LaSrTeSe [R3m] / PET-OMat-S (machine-learned potential) / elastic modulus C44 38.94 GPa / ν_VRH 0.267 / vL (polycrystal) 3.828 km s⁻¹ / S-wave velocity of the polycrystalline material 2.158 km s⁻¹ / Debye temperature ΘD from the average sound velocity 224.0 K
RhNb8 [I4/mmm] / PET-MAD-S 1.6 (machine-learned potential) / elastic modulus C44 28.91 GPa / ν_VRH 0.372 / vL (polycrystal) 4.590 km s⁻¹ / S-wave velocity of the polycrystalline material 2.071 km s⁻¹ / Debye temperature ΘD from the average sound velocity 267.3 K
LuTeH [P-6m2] / SevenNet-l3i5 (machine-learned potential) / elastic modulus C44 66.15 GPa / ν_VRH 0.211 / vL (polycrystal) 4.340 km s⁻¹ / S-wave velocity of the polycrystalline material 2.625 km s⁻¹ / Debye temperature ΘD from the average sound velocity 329.2 K
PtNb2 [I4/mcm] / MACE-MPA-0 (machine-learned potential) / elastic modulus C44 74.37 GPa / ν_VRH 0.368 / vL (polycrystal) 5.031 km s⁻¹ / S-wave velocity of the polycrystalline material 2.296 km s⁻¹ / Debye temperature ΘD from the average sound velocity 294.7 K
Co2Pd7Ni5 [P3m1] / SevenNet-l3i5 (machine-learned potential) / elastic modulus C44 43.82 GPa / ν_VRH 0.356
tetragonal silicon disulfide / r²SCAN / elastic modulus C44 36.68 GPa / ν_VRH 0.207 / vL (polycrystal) 5.108 km s⁻¹ / S-wave velocity of the polycrystalline material 3.106 km s⁻¹ / Debye temperature ΘD from the average sound velocity 363.0 K
VMnCsCl6 [P312] / MACE-MPA-0 (machine-learned potential) / elastic modulus C44 4.01 GPa / ν_VRH 0.317 / vL (polycrystal) 3.167 km s⁻¹ / S-wave velocity of the polycrystalline material 1.638 km s⁻¹ / Debye temperature ΘD from the average sound velocity 171.1 K
Nb8CN4 [P4/mmm] / PET-MAD-S 1.6 (machine-learned potential) / elastic modulus C44 67.98 GPa / ν_VRH 0.338
MgZr2Pt [P4mm] / EAM (force field) / elastic modulus C44 64.35 GPa / ν_VRH 0.407 / vL (polycrystal) 4.134 km s⁻¹ / S-wave velocity of the polycrystalline material 1.635 km s⁻¹ / Debye temperature ΘD from the average sound velocity 200.9 K
Cu4PdPt5 [P4/mmm] / MACE-MPA-0 (machine-learned potential) / elastic modulus C44 90.36 GPa / ν_VRH 0.339 / vL (polycrystal) 4.100 km s⁻¹ / S-wave velocity of the polycrystalline material 2.023 km s⁻¹ / Debye temperature ΘD from the average sound velocity 279.5 K
CaCu2As2 [P4/nmm] / SevenNet-0 (machine-learned potential) / elastic modulus C44 9.20 GPa / ν_VRH 0.426 / vL (polycrystal) 4.123 km s⁻¹ / S-wave velocity of the polycrystalline material 1.479 km s⁻¹ / Debye temperature ΘD from the average sound velocity 190.9 K
Al2Ag2Sr [I4/mmm] / MACE-MPA-0 (machine-learned potential) / elastic modulus C44 26.91 GPa / ν_VRH 0.335 / vL (polycrystal) 3.860 km s⁻¹ / S-wave velocity of the polycrystalline material 1.924 km s⁻¹ / Debye temperature ΘD from the average sound velocity 227.8 K
GaAl4AsSb4 [R3m] / PET-OMat-S (machine-learned potential) / elastic modulus C44 25.30 GPa / ν_VRH 0.259 / estimated Vickers hardness (empirical correlation) 4.284 GPa / vL (polycrystal) 4.540 km s⁻¹ / S-wave velocity of the polycrystalline material 2.588 km s⁻¹ / Debye temperature ΘD from the average sound velocity 278.7 K
La2SnGe2 [P4/mbm] / PET-MAD-S 1.6 (machine-learned potential) / elastic modulus C44 36.59 GPa / ν_VRH 0.277 / vL (polycrystal) 3.712 km s⁻¹ / S-wave velocity of the polycrystalline material 2.063 km s⁻¹ / Debye temperature ΘD from the average sound velocity 229.9 K
Al2Ni2Y [I4/mmm] / PET-OMat-S (machine-learned potential) / elastic modulus C44 43.33 GPa / ν_VRH 0.361 / vL (polycrystal) 5.307 km s⁻¹ / S-wave velocity of the polycrystalline material 2.472 km s⁻¹ / Debye temperature ΘD from the average sound velocity 326.2 K
FeIr8 [I4/mmm] / MACE-MPA-0 (machine-learned potential) / elastic modulus C44 243.3 GPa / ν_VRH 0.267 / vL (polycrystal) 5.673 km s⁻¹ / S-wave velocity of the polycrystalline material 3.197 km s⁻¹ / Debye temperature ΘD from the average sound velocity 437.2 K